Simulation summary

Formula, Symmetry, Case, Method, Remark, Result
rutile TiO2, #136, "Mo_Ti center, charge 0, spin 1, about C2h symmetry, nucleus: Ti with 6 O at 1.89 to 2.00 Å, 2.97 Å from the atom with the most spin, mean of 2 alike", r2SCAN on HSE06 geometries, not checked against measurements, nuclear quadrupole coupling constant C_Q of ⁴⁷Ti 16.9 MHz
O vacancy with added N near the amorphous ZrO2/amorphous SiO2 interface, -, "z = 0.3 Å into amorphous ZrO2, with z = 0 at interface 1", HISS, one site in one model; a metastable level in HSE06; the passivant doesn't stay bonded at the defect; includes a wider rearrangement of the stack; an unsure charge correction; the same calculation in HSE06 missed its lab check, (+5/+4) charge transition level above the VBM of amorphous ZrO2 1.89 eV
five-coordinate site of ScF3(100), -, "ligand transfer F* + TiCl4 → Cl* + TiFCl3, which hands Cl to a top Sc atom (originally bonded to 5 F), 1.62 nm² surface cell", ωB97M-V//r2SCAN+rVV10, not checked against measurements, energy of the lowest-energy bound state located relative to the separated reactants -2.05 eV; reaction energy from the strongest-bound state located to the separated products 1.80 eV
"SrTiO3 in the perovskite structure with 1 Ca and 1 Zr substituting for Sr and Ti, respectively, per 8 f.u.", -, "single stress-free SQS cell, P1, axes a_pc ≤ b_pc ≤ c_pc", PBEsol on r2SCAN+rVV10 geometries, not checked against measurements, site-averaged aa component of the Sr Born effective charge tensor 2.53 e; site-averaged b-axis Born effective charge of strontium 2.53 e; average dynamical effective charge of strontium in the c direction 2.56 e; site-averaged aa component of the Ca Born effective charge tensor 2.55 e; site-averaged b-axis Born effective charge of calcium 2.66 e; average dynamical effective charge of calcium in the c direction 2.37 e
"one HF molecule on free-standing monolayer h-BN with a 16-atom hole (four rings, fused as in pyrene) whose 10 rim atoms each carry one H", -, "the relaxed defect's two sides differ, and one is called the upper", rev-vdW-DF2 on r2SCAN+rVV10 geometries, "r2SCAN+rVV10 missed its lab check on the few such cases measured; partly strain, at r2SCAN+rVV10's lattice constant", barrier to pass through the sheet from its deepest physisorption well 0.102 eV
adlayer of acac on Al/Cu-terminated θ-CuAl2(101), -, "1.41 nm² cell, acac: acetylacetonate", r2SCAN+rVV10//rev-vdW-DF2, not checked against measurements; the surface itself rearranges, "adsorbate formation energy, averaged over all adsorbates at 4.3/nm², with respect to CH4(g), H2O(g) and H2(g) 4.70 eV"
amorphous GaZnO_x (Ga/Zn = 2/1), -, "O atom (of a hydroxyl; neighbours Ga at 1.89 Å (which has 4 O), Zn at 2.07 Å (4 O); H at 0.968 Å; 0.97 Å from the defect) at interstitial H (charge -1; as a hydroxyl; nearest metals Ga at 2.4 Å, Zn at 2.6 Å, Zn at 2.7 Å, Zn at 3.1 Å and Ga at 3.2 Å)", r2SCAN ΔSCF, "a learned potential made the glass; metals trap two of the electrons; without the cell's charged background, about 0.2 eV higher per unit of positive charge", core-electron binding energy shift ΔCEBE of O 1s from the O mean in the defect-free film 1.33 eV
a-InGaZnO (In:Ga:Zn = 2:1:1), -, "Ga atom (bonded to 4 O; 1.80 Å from the defect) at an O vacancy (charge +2; the missing O was bonded to 2 Ga and 1 Zn; nearest metals Ga at 1.8 Å, Zn at 1.9 Å, Ga at 2.7 Å, Ga at 2.7 Å and Ga at 3.4 Å)", DFT (r2SCAN), "not checked against measurements; a learned potential made the glass; without the cell's charged background, about 0.2 eV higher per unit of positive charge; with the core hole its sign may differ", initial-state Ga 1s binding energy relative to the average for gallium in the defect-free film 0.27 eV; defect-induced initial-state shift in the Ga 1s binding energy of the same atom 0.16 eV
"GaN(10-10), with one OH on each top Ga and one H on each top N, after adsorbing 2.0 HCl per nm²", -, 0.99 nm² cell, r2SCAN+rVV10, -, "modification-induced vacuum level shift, measured against the potential deep inside the slab 0.40 eV"
AlBr2Cl on Al-terminated ZrAl3(110) with the ZrAl₃-type (D0₂₃) structure, -, -, optB88-vdW//rev-vdW-DF2, the same calculation in rev-vdW-DF2 missed its lab check, "adsorbate binding energy (negative = attractive) -2.30 eV; formation energy referenced to solid Al and gas-phase HBr, HCl and H2 -5.56 eV"
polar o-phase (Pca21) HfO2 (101) film with 8 layers of metal ions and vacuum on both sides, -, "polarization along c, per 36 Å² cell: 4 H2O on each side, 1 H⁺ removed from the positive side and added to the negative side", r2SCAN on r2SCAN+rVV10 geometries, not checked against measurements; the bare film is only metastable, change in total energy per cell when the adsorbate-free film takes up H2O (negative if stabilizing) -11.792 eV
SiH3SiH2SiH2–H bond-breaking step Si3H8* → SiH3SiH2SiH2* + H* on Si-terminated t-MoSi2(112) with 4.0 N(CH3)2 nm⁻² preadsorbed, -, surface cell area 1.24 nm², harmonic transition-state theory on RPBE//rev-vdW-DF2, -, "log10 of the reverse reaction rate per site in s⁻¹ at unit coverages and 300 °C 1.6; log10(reaction probability per collision from the gas) at 300 °C, site blocking by the layer ignored -20.5"
"vacancy-compensated Pr-doped Pca2₁ Hf0.5Zr0.5O2, Pr on 6.25% of cation sites and vacancies on 1.56% of O sites", -, "all stresses relaxed to zero, one SQS model Hf15Zr15Pr2O63, homogeneous (not domain-wall) switching with polar and spacer layers swapped", DFT (LDA), not checked against measurements, energy difference between the reversed and initial states at fixed dopant positions 25.7 meV per formula unit; P_sp (half the switching charge along c) 49.9 μC cm⁻²
CHC on Rh(100), -, surface cell area 1.16 nm², rev-vdW-DF2, -, work function at an adsorbate density of 6.9 nm⁻² 3.81 eV; average Bader charge per adsorbate at a coverage of 6.9 nm⁻² -0.47 e; work function at an adsorbate density of 7.7 nm⁻² 3.58 eV; average Bader charge per adsorbate at a coverage of 7.7 nm⁻² -0.44 e; work function at an adsorbate density of 8.6 nm⁻² 3.51 eV; average Bader charge per adsorbate at a coverage of 8.6 nm⁻² -0.42 e
"fluorinated α-Al2O3(0001), with 15.3 F per nm²", -, "ligand transfer F* + AlCl2(CH3) → Cl* + AlFCl(CH3), which hands Cl to a top Al atom (originally bonded to 3 O and 3 F), 1.37 nm² cell", HSE06-D3(BJ)//r2SCAN+rVV10, not checked against measurements; a surface atom is also pulled from its site, "energy of the adsorbed products relative to the separated reactants, before desorption 0.72 eV"
(101)-oriented alpha-cristobalite SiO2 with 4.9 Q3 Si-OH surface sites per nm², -, "band of the umbrella of CH3 bonded to Si (3 modes per cell) at the reacting site after the step O-H* + SiMe3(NMe2) → O-SiMe3* + HNMe2, cell area 1.6 nm²", rev-vdW-DF2, such values missed their lab check in r2SCAN+rVV10; the product may have lower forms, intensity-weighted average harmonic wavenumber 1237 cm⁻¹
diamond cubic Si, Fd-3m, "Al on Si's site next to Sb on Si's site, in its lowest form at each charge", hybrid DFT (HSE06), -, lowest principal elastic dipole moment at charge 0 (positive sign: defect expands the lattice) 9.3 eV; median of the three elastic dipole tensor eigenvalues for the defect with charge 0 (positive when the crystal tends to expand) 10.2 eV; maximum eigenvalue of the elastic dipole tensor P_ij for q = 0 (positive = expansive) 10.2 eV
aqueous-phase [Hf(C2H3O2)2(H2O)4]2+, -, "dodecahedral, singlet, ligand bound by 4 carboxyl O; ligand, in any protonation state: acetate", ωB97M-V/SMD//B3LYP-D4 with no outer waters, -, smallest Hf–O_carboxyl WBI 0.41; highest Hf–O(carboxyl) Wiberg bond order 0.43; minimum Hf–water Wiberg bond order 0.40; max Wiberg BO for Hf–aqua bonds 0.44
HfN, Fm-3m, "in tension along [111], other stresses relaxed", DFT (r2SCAN), past the first instability in r2SCAN, frequency of the softest non-translational phonon mode in a small supercell under 20% tensile strain (negative values denote imaginary modes) -2.36 THz; frequency of the softest non-translational phonon mode in a small supercell under 22.5% tensile strain (negative values denote imaginary modes) -4.96 THz; frequency of the softest non-translational phonon mode in a small supercell under 25% tensile strain (negative values denote imaginary modes) -6.84 THz; frequency of the softest non-translational phonon mode in a small supercell under 37.5% tensile strain (negative values denote imaginary modes) -12.37 THz
"rutile SnO2, clean (110) surface", -, "ordered monolayer of the alcohol C4H10O (R-OH → RO* + H*, R = butyl, H* on a surface anion)", optB88-vdW on rev-vdW-DF2 geometries, "not checked against measurements; sensitive to the slab's thickness; a small difference, which magnifies errors", "incremental reaction energy per added molecule (2.33 → 3.11 nm⁻², negative if exothermic) -1.8 eV"
Pd in place of one Al atom 1.1 Å below the Al-terminated Al3Ta(110) surface, -, -, rev-vdW-DF2, -, height of Pd relative to the top atomic plane of the clean surface -0.97 Å; off-site relaxation distance of palladium 0.08 Å; closest palladium–aluminum contact distance 2.61 Å; closest palladium–tantalum contact distance 2.84 Å; QTAIM charge of Pd -1.61 e; largest shift in a host atom's position 0.11 Å
a-InGaZnO (In:Ga:Zn = 1:2:1), -, "In atom (bonded to 6 O; 3.97 Å from the defect) at an O vacancy (charge +2; the missing O was bonded to 2 Ga and 2 Zn; nearest metals Ga at 2.1 Å, Zn at 2.2 Å, Zn at 2.5 Å, Ga at 2.6 Å and Ga at 3.4 Å)", LAK on r2SCAN geometries, "such values missed their lab check, which had only other elements; a learned potential made the glass", ¹¹⁵In C_Q 268 MHz
Si3N4 on the polar faces of Al0.25Ga0.75N, -, N atom (bonded to 4 Si at 1.78 to 1.95 Å; 3.5 Å from the defect's centre; 3.5 Å into the amorphous Si3N4 from the interface at the metal face (0001) of Al0.25Ga0.75N) at an N vacancy (charge +3; 5.3 Å into the amorphous Si3N4 from the interface at the N face (000-1) of Al0.25Ga0.75N) in a stack, r2SCAN ΔSCF on HSE06 geometries, atoms' shifts narrowly missed their lab check; one small model of the interface; includes a wider rearrangement of the stack; atoms move off their sites, N 1s core-level shift relative to the same atom in the defect-free structure 2.53 eV
intermediate of the gas-phase ligand exchange NbH3Cp2 + Al(CH3)3 → NbH3(CH3)Cp + Al(CH3)2Cp, -, "singlet state, old and new bonds both present", ωB97X-D3(BJ), -, Al-C bond distance (bond that forms during the reaction) 2.08 Å; Mayer bond order of the Al–C bond formed in the reaction 0.87